Calculated properties

HfF4(-111) surface, reaction Hf(C2H5)3* + F* → Hf vacancy + HfF(C2H5)3(g) at a top Hf atom (originally bonded to 6 F), surface unit cell of 1.78 nm² by ωB97M-V//r2SCAN+rVV10 (remark: not checked against measurements) -> E_des of the etch product 2.40 eV
GaF3(01-12) at its fivefold site, reaction GaH2* + F* → Ga vacancy + GaH2F(g) at a top Ga atom (originally bonded to 5 F), surface unit cell of 2.01 nm² by rev-vdW-DF2//r2SCAN+rVV10 (remark: not checked against measurements; a state may be metastable) -> E_des of the etch product 2.39 eV
NiCl2(10-14) with one added NiCl2 unit, reaction NiI* + Cl* → NiClI(g) at the added Ni atom (originally bonded to 4 Cl), surface unit cell of 1.44 nm² by RPBE//r2SCAN+rVV10 (remark: not checked against measurements; its electronic state is in doubt) -> E_des of the etch product 0.27 eV
F-terminated m-HfO2(-111) (18.3 F nm⁻²), reaction Hf(PMe3)2* + 4 F* → Hf vacancy + HfF4(PMe3)2(g) at a top Hf atom (originally bonded to 6 F; already out on the surface, 6.3 Å from its lattice site), reconstructed surface, 1.31 nm² cell by rev-vdW-DF2//r2SCAN+rVV10 (remark: not checked against measurements; a state may be metastable; the surface has many rebuilt forms, and lower ones may exist; the surface is metastable, as it has a lower form) -> E_des of the etch product 3.22 eV
SnF4(001) surface, reaction Sn(CH3CN)* + 4 F* → Sn vacancy + SnF4(CH3CN)(g) at a top Sn atom (originally bonded to 6 F), surface unit cell of 1.65 nm² by ωB97M-V//r2SCAN+rVV10 (remark: not checked against measurements) -> E_des of the etch product 4.47 eV
CoCl2(10-14) surface, reaction Co(N2H4)2* + 2 Cl* → Co vacancy + CoCl2(N2H4)2(g) at a top Co atom (originally bonded to 5 Cl), surface unit cell of 1.49 nm² by HSE06-D3(BJ)//r2SCAN+rVV10 (remark: not checked against measurements; another spin state is close in energy) -> E_des of the etch product 3.18 eV
α-AlF3(01-12), five-coordinated site, reaction Al(OH)3* → Al vacancy + Al(OH)3(g) at a top Al atom (originally bonded to 5 F), surface unit cell of 1.92 nm² by rev-vdW-DF2//r2SCAN+rVV10 (remark: not checked against measurements) -> E_des of the etch product 5.50 eV